Simulation summary

According to r2SCAN on r2SCAN+rVV10 geometries, a surface O atom (bonded to N of the adsorbate; 1.7 Å above the adsorbate-free surface's top heavy atom) beside reacted NF3 (split into NO (with O from the slab, on O) and 3 × F (on In)) on bare bixbyite In2O3(111) (coverage 0.56 per nm²) (remark: other products may be lower) has a ground-state Bader charge of O of -0.52 e.
At the r2SCAN with semicore states level, a Ga atom (bonded to 5 O at 1.84 to 2.07 Å) in a-In-Ga-O (cation ratio In:Ga = 1:5) (melt-quench model no. 6, without defects) (remark: such values missed their lab check; a learned potential made the glass) shows a ⁷¹Ga QCC (C_Q) of -15.6 MHz.
According to TASK, O interstitial near the amorphous HfO2/amorphous InGa3Zn2O8 interface (in amorphous HfO2, 3.4 Å away from interface 2, relaxed coordination 2 × Hf + 1 × O in charge state +2 and 3 × Hf in charge state -2) (remark: one site in one model; the defect moves or rebonds away from this site; its depth differs with its charge; the same calculation in HSE06 missed its lab check) has a disproportionation energy U_eff for 2 D^q → D^(q+1) + D^(q−1), q = -1 of -0.40 eV.
At the HSE06 level, an As vacancy near the interface of HfO2 on Ga-terminated GaAs(001) (7.6 Å into the GaAs from interface 1, the upper cation-terminated (001) face of GaAs against HfO2, at a site bonded to 4 Ga) (remark: one site in one model; a metastable level; the defect moves or rebonds away from this site; includes a wider rearrangement of the stack; this method missed its lab check; includes rebonding) shows a vertical charge transition level above the GaAs VBM (charge -2 → -3) of 1.51 eV, a reorganization energy in the final charge state, q = -2 → -3 of 0.62 eV, a vertical charge transition level above the GaAs VBM (charge -3 → -2) of 0.60 eV, a reorganization energy in the final charge state, q = -3 → -2 of 0.28 eV and a configuration-coordinate difference ΔQ between the -2 and -3 charge states of 27.8 amu^½ Å.
At the r2SCAN ΔSCF on r2SCAN+rVV10 geometries level, a surface Ta atom (bonded to 10 Ta, and to As of the adsorbate; 0.1 Å above the adsorbate-free surface's top heavy atom) beside reacted AsH3 (split into As (on Ta) and 3 × H (on Ta)) on bare Ta(110) (coverage 0.81 per nm²) (remark: its lab check passed, but had no case like this; other products may be lower) shows a binding energy of the Ta 4f7/2 photoemission line (zero at the Fermi level, calibrated using one measured line) of 22.09 eV, a XPS chemical shift of Ta 4f7/2 from the substrate component of 0.53 eV, an initial-state contribution to the Ta 4f7/2 core-level shift relative to the substrate peak of 0.67 eV and a Ta 4f7/2 XPS shift due to final-state effects, measured from the substrate's own peak of -0.14 eV.
At the transition-state theory on PBEsol with r2SCAN+rVV10's prefactor level, a single Ta atom adsorbed on Al(111) at a biaxial strain of −3% (remark: not checked against measurements; the adatom is metastable, as it's lower once it enters or rearranges the surface) shows a single-path hopping rate in the most favorable direction at 25 °C of 15 s⁻¹, a single-path hopping rate in the most favorable direction at 100 °C of 2800 s⁻¹, a single-path hopping rate in the most favorable direction at 250 °C of 1.1e+06 s⁻¹ and a single-path hopping rate in the most favorable direction at 400 °C of 3.1e+07 s⁻¹.
According to RPBE//r2SCAN+rVV10, the etch step (*C)2(*CH)CH + F2(g) → (*C)(*CH)CHF + *CF (F2 breaking the C-C back bond) on diamond(100)-(2×1) with H on both atoms of every dimer, one each (1.01 nm^2 surface supercell) (remark: not checked against measurements; other bonds change too) has a ΔE from the separated reactants to the product of 1.63 eV.
At the r²SCAN level, a Si vacancy with added H near the interface of pseudomorphic Si0.75Ge0.25 on Si(001) (3.4 Å into the Si0.75Ge0.25 from interface 1) (remark: one site in one model; the same calculation in HSE06 missed its lab check) shows an ε(0/-1) − E_VBM, Si0.75Ge0.25 of 0.21 eV.
According to rev-vdW-DF2, the band of the O-H stretch of OH bonded to Hf (the 2nd highest in wavenumber of 3 such; one mode per cell) at the reacting site before the step Hf-O-H* + TiCl4 → Hf-O-TiCl3* + HCl (earlier: HfCl4 binds at O-H and loses Cl as HCl, then H2O replaces the grafted group's Cl with OH, releasing HCl (three times)) on α-cristobalite SiO2(101) with 4.9 single silanols per nm² (1.6 nm² cell) (remark: such values missed their lab check in r2SCAN+rVV10) has a harm. freq. of 3728 cm^-1.
At the r²SCAN level, one Cl atom captured by the B monovacancy in hexagonal NbB2 in P6/mmm (Cl adjacent to 1 B, relative to the vacancy-free host and Cl2 gas, pure B as reservoir for the removed B) (remark: not checked against measurements; the real crystal is probably full of vacancies, unlike this ideal one) shows a solution energy E_sol excluding zero-point energy of 8.09 eV and a zero-point-corrected energy of solution ΔE_sol of 8.13 eV.
According to HSE06, the complex formed by a vacancy on the O sublattice and Nb at the Zr position in monoclinic ZrO2 in P21/c (charge 0, spin 1/2, on the O site with 4 Zr at a mean 2.21 Å, about C1 symmetry, nucleus: Nb with 6 O at 2.04 to 2.26 Å, part of the defect and with the most spin) (remark: transition-metal guests' couplings missed their lab check; much of the isotropic part may be the PAW potential's error; the PAW potential put a test molecule's isotropic part far off; the orbital term is left out, and may be large) has a ⁹³Nb HFC principal value (smallest in magnitude) of -59.9 MHz, a principal component of A(⁹³Nb) with the second-largest absolute value of -99.6 MHz, a largest-magnitude principal value of the ⁹³Nb hyperfine tensor of -351 MHz and a core contribution to the ⁹³Nb Fermi contact term of -45.3 MHz.
According to harmonic transition-state theory on optB88-vdW//rev-vdW-DF2, the reaction Ti(N(CH3)2)3(Cp)* → Ti(N(CH3)2)2(Cp)* + N(CH3)2* on Si-terminated C54-TiSi2(111) precovered with 8.8 Cl per nm² (cell cross-section 1.82 nm^2) (remark: the same calculation in rev-vdW-DF2 missed its lab check on clean surfaces' barriers; the surface itself rearranges; counts from the reactant's rearranged layer; the top may be too high, as its layer is in a higher form than the reactant's; may include a further rebuilding of the surface; any barrier to entering the layer is left out; may be too fast, as any rise to the separated fragments isn't counted) has a base-10 logarithm of the reaction probability per incident gas molecule at 300 °C, if not blocked by the layer of -8.9.